With DFT (r2SCAN), we obtain for the scandium gallium aluminum nitride ScGaAl2N4 in P-42m (-4.5% strain along the [001] axis, no transverse cell relaxation) a mean nearest-neighbour (NN) spacing of 1.909 Å, a d_min(Ga–first shell) of 1.945 Å and a first-shell Ga bond distance (max.) of 1.945 Å. Calculations on Sr3Lu2O5Te in P4/mmm with SevenNet-l3i5 (machine-learned potential) yield a C44 of 22.10 GPa, a ν_VRH of 0.323, a longitudinal acoustic velocity (polycrystalline average) of 4.319 km s⁻¹, a polycrystalline shear wave velocity of 2.209 km s⁻¹ and a Debye temperature from elastic constants of 275.4 K. With DFT (LDA), we obtain for Zn3InGaO6 in R3m a formation energy from the elements of -1.92 eV atom⁻¹. Calculations on MnAu2Ga in Fm-3m (-1.2% uniaxial strain along [110]) with DFT (PBEsol) (remark: without LO-TO splitting) yield a highest Γ-point phonon frequency of 177 cm-1. Calculations on BeHgZn2S4 in R3m with B3LYP yield a calculated band gap of 2.20 eV. Calculations on ordered MgSe0.5Te0.5 in R-3m with DFT (PBEsol) yield an electron band mass of 0.24 mₑ. Calculations on the Rh-Cu compound RhCu in P4/mmm with DFT (LDA) yield a mean ρ_0 × λ over crystal directions of 4.319 10⁻¹⁶ Ω m², an ab-plane ρ × λ of 3.937 10⁻¹⁶ Ω m² and a ρλ figure of merit for c-axis transport of 5.363 10⁻¹⁶ Ω m². Calculations on ordered GaAs0.8Sb0.2 in I-4 with DFT (LDA) yield a formation energy from the elements of -0.28 eV atom⁻¹. Calculations on the niobium zirconium carbide NbZr3C4 in Pmmm with MACE-MPA-0 (machine-learned potential) yield a mean atomic volume of 12.7 Å^3/atom. Calculations on the Ti-Ru-Pd compound Ti4RuPd in P4/mmm ((001) plane strained biaxially by -3%) with HISS yield an energy relative to the unstrained structure of 22.13 meV per atom and an average in-plane normal stress (+ tensile, − compressive) of -6.541 GPa. With DFT (PBEsol), we obtain for MnCoNiZn in F-43m a Debye temperature from elastic constants of 457.8 K. With HSE06+D3(BJ), we obtain for HfTaSe4 in C2/m a calculated band gap of 0.00 eV. Calculations on the magnesium hafnium carbide MgHf3C in Pm-3m with DFT (r2SCAN) yield a D_calc of 10.27 g/cm3, a mean nearest-neighbour (NN) spacing of 2.448 Å, a cell parameter a of 4.521 Å and an average Hf-site bond length (2 nearest neighbors) of 2.261 Å. With hybrid DFT (HSE06), we obtain for Ta3Nb5Mo4 in I4/mmm a mean atomic volume of 17.0 Å^3/atom. Calculations on the Ru-Rh-Sn compound Ru3RhSn8 in P422 with TM yield a formation energy from the elements of -0.39 eV atom⁻¹. With DFT (PBEsol), we obtain for Mg6SeS5 in P-62m a mean atomic volume of 18.0 Å^3/atom. Calculations on the Ta-Ir compound TaIr3 in P6_3/mmc (lattice fixed to that of TaNi3) with DFT (PBEsol) yield an electrical resistivity at 300 K of 3.9 μΩ-cm. With rVV10, we obtain for the vanadium tungsten carbide V2WC2 in R3m (remark: doubtful: it includes the strain energy of another functional's geometry) a formation energy from the elements of -0.31 eV atom⁻¹. Calculations on the Y-Rh-Pt-Zn compound YRhPtZn in F-43m with r²SCAN+D3(BJ) yield a formation energy from the elements of -0.79 eV atom⁻¹. With DFT (PBEsol), we obtain for the lithium strontium lead phosphide Li2SrPbP2 in P-3m1 (remark: doubtful: the gap is so narrow that the bands may be inverted) an electron band mass of 0.19 mₑ. Calculations on Ga3AlP3N in Pmm2 with HSEsol yield a calculated band gap of 0.53 eV. With vdW-DF2, we obtain for the La-Ag-Ga compound LaAgGa2 in R-3m (remark: without LO-TO splitting) a highest Γ-point phonon frequency of 140 cm-1. With DFT (PBEsol), we obtain for the calcium bismuth oxide Ca4Bi6O13 in Amm2 a bulk modulus of 65 GPa. Calculations on Hf3TiN4Br4 in Pm with HSE06+D3(BJ) yield a mean atomic volume of 17.2 Å^3/atom.